Simulation summary

According to SOGGA, pentaniobium trisilicide (Nb5Si3) [I4/mcm] (-2.4% (110) biaxial strain) has an electronic density of states near the Fermi level (within about 0.4 eV) of 0.426 states/eV per atom.

According to r2SCAN meta-GGA, Zr2Co2GeSb [I-42d] has an electronic density of states near the Fermi level (within about 0.4 eV) of 1.132 states/eV per atom.

At the r2SCAN+rVV10 level, GeZnO2 [P4mm] shows an electronic density of states near the Fermi level (within about 0.4 eV) of 0.128 states/eV per atom.